First-principles data

r2SCAN predicts that the (11-21) surface of CaCdGe in P-62m has a surface energy of 0.84 J/m².
r2SCAN+rVV10 predicts that orthorhombic AgInSnS₄(110) in Imma, orthorhombic has a surface energy of 0.56 J/m².